{"formula": "amorphous InGaZnO4", "case": "O atom (bonded to 1 Ga and 2 Zn; 3.22 Å from the defect) at an O vacancy (charge +2; the missing O was bonded to 2 In and 1 Zn; nearest metals Zn at 2.0 Å, In at 2.1 Å, In at 2.3 Å, Zn at 2.7 Å and Zn at 3.1 Å)", "xc": "r²SCAN", "remark": "such values missed their lab check; a learned potential made the glass", "quadrupole coupling C_Q of ¹⁷O [MHz]": 4.99, "field-gradient asymmetry η": 0.54}
{"formula": "rearranged form of amorphous SiO2 with F", "case": "one impact of a neutral 25 eV Ar atom, incident along the normal, on a line that passes 0.56 Å from F 1.4 Å below the top and 0.92 Å from Si 2.3 Å below the top, slab at 0 K, depths below the host's highest atom, negative above it", "xc": "r2SCAN molecular dynamics", "remark": "the total energy wasn't well conserved; one trajectory, not a mean; a learned potential made the glass", "kinetic energy of the projectile (at 67.3 fs) [eV]": 2.17, "kinetic energy of the projectile (at 164.5 fs) [eV]": 0.61, "kinetic energy of the projectile (at 271 fs) [eV]": 0.63, "kinetic energy of the projectile (at 379.7 fs) [eV]": 0.61, "kinetic energy of the projectile (at 487.6 fs) [eV]": 0.61}